layered perovskite NaLaTiO4 by r2SCAN meta-GGA → modulus of rigidity 55 GPa, Young's modulus E 144 GPa
Ca2GeSiN4 (space group I-4) by r2SCAN+rVV10 → modulus of rigidity 73 GPa, Young's modulus E 186 GPa
Ba4TcO6 (space group I4/mmm) by r2SCAN meta-GGA → modulus of rigidity 50 GPa, Young's modulus E 129 GPa
Co8Al7 (space group P-3m1) by r2SCAN meta-GGA → modulus of rigidity 130 GPa, Young's modulus E 318 GPa
Hf3SnO7 (space group P21/c) by r2SCAN meta-GGA → modulus of rigidity 64 GPa, Young's modulus E 156 GPa
Fe2VAl (space group R3m) by r2SCAN meta-GGA → modulus of rigidity 161 GPa, Young's modulus E 394 GPa
CuGe2 (space group Fm-3m) by r2SCAN meta-GGA → modulus of rigidity 5 GPa, Young's modulus E 15 GPa
NaNi2AlO6 (space group C2/m) by r2SCAN meta-GGA → modulus of rigidity 46 GPa, Young's modulus E 116 GPa